Computed values

With RPBE//rev-vdW-DF2, we obtain for the N2 adsorbate on the Al/Ru-terminated RuAl(110) facet (remark: the same calculation in rev-vdW-DF2 missed its lab check on binding energies) a ΔG of adsorption at 200 °C and a pressure of 10 Pa, harmonic adsorbate model of 0.57 eV, a ΔG of adsorption at 300 °C and a pressure of 10 Pa, harmonic adsorbate model of 0.79 eV and a ΔG of adsorption at 400 °C and a pressure of 10 Pa, harmonic adsorbate model of 1.01 eV.
Calculations on the etch step (*Si)(*SiF)2SiF + HCl(g) → (*Si)(*SiF)SiClF + *SiHF (HCl breaking the Si-Si chain bond) on Si(110):F (1 F per top Si) (1.25 nm² surface cell) with r2SCAN+rVV10 yield a zero-point energy correction to the barrier relative to the adsorbed reactant of -0.06 eV, a zero-point energy correction to the TS energy with respect to the isolated reactants of -0.02 eV, a zero-point energy correction to the adsorption energy prior to reaction of 0.04 eV and a ΔZPE of reaction, from isolated reactants to product of 0.08 eV.
Calculations on N on O's site next to N on O's site in rhombohedral LaAlO3 (R-3c) (in its lowest form at each charge) with r2SCAN meta-GGA (remark: not checked against measurements) yield a (4+/3+) defect level above the top of the valence band of 0.34 eV.
Calculations on Pd diffusing interstitially in TiC (#225) with optB86b-vdW on r2SCAN geometries (remark: not checked against measurements) yield a migration energy for three-dimensional diffusion of 2.94 eV, a dissolution energy of Pd at the rate-limiting saddle point (reference: bulk palladium) of 9.45 eV, a ΔE (true interstitial − most stable form, on a host atom's site) of 2.80 eV and an interstitial migration energy E_m along a path that never takes a substitutional site of 0.50 eV.
With LAK with a full core hole on r2SCAN geometries, we obtain for an O atom (neighbours Zn at 2.01 Å (which has 4 O), In at 2.03 Å (4 O), In at 2.10 Å (5 O)) in amorphous In-Ga-Zn-O (In:Ga:Zn = 2:1:2) (pristine, quenched model 6, 1 eV broadening, energies calibrated against the measured ZnO peak) (remark: such values missed their lab check; a learned potential made the glass) an O K-edge absorption onset at a cross section of 0.25 Mb of 530.91 eV, a centre of gravity of the oxygen K-edge X-ray absorption spectrum over 528–548 eV of 538.38 eV, a photon energy of the 1st of 4 absorption maxima at the oxygen K edge of 532.2 eV, an energy of the 2nd of 4 peaks in the O K-edge XANES of 538.2 eV, an O K-edge absorption peak energy (3rd of 4 peaks) of 543.5 eV and an energy of the 4th of 4 peaks in the oxygen K-edge X-ray absorption spectrum of 546.5 eV.
With r2SCAN molecular dynamics, we obtain for a struck Al lattice atom in Al2O3 (corundum, CN = 6 (O), 190 atoms, 0 K, PKA direction [0.22 -0.47 0.25 1], 41° off a PKA-to-ligand vector, impact parameter b = 0.7 Å to Al 2.6 Å ahead) a peak kinetic energy of the most energetic secondary recoil for a primary recoil of 29.7 eV of 12.1 eV, a peak kinetic energy of the most energetic secondary recoil for a primary recoil of 35.7 eV of 16.0 eV, a peak kinetic energy of the most energetic secondary recoil for a primary recoil of 39.1 eV of 18.1 eV and a peak kinetic energy of the most energetic secondary recoil for a primary recoil of 42.8 eV of 20.4 eV.
Calculations on the gas-phase ligand-exchange reaction ReCl5 + SiH3N(CH3)2 → Re(N(CH3)2)Cl4 + SiH3Cl with PW6B95-D3(BJ)//ωB97X-D3(BJ) (remark: not checked against measurements; strong spin-orbit coupling is left out) yield an enthalpy of reaction at 298 K of -98.8 kJ mol⁻¹.
Calculations on 6L WS2 with layer sequence AbA–BcB–CaC–BcB–AbA–BcB (bottom to top) (sites labeled bottom to top, uppercase for anions and lowercase for cations) with rev-vdW-DF2 with spin-orbit coupling (remark: not checked against measurements) yield a wavefunction weight on layer 6 from the bottom at the valence band edge E_v of 1 %, a CBM at 0.53 of Γ→K vs. vacuum (top surface) of -4.411 eV, a proportion of the conduction-band-edge state localised in layer 1 from the bottom of 5 %, a proportion of the conduction-band-edge state localised in layer 2 from the bottom of 10 %, a proportion of the conduction-band-edge state localised in layer 3 from the bottom of 13 % and a proportion of the conduction-band-edge state localised in layer 4 from the bottom of 26 %.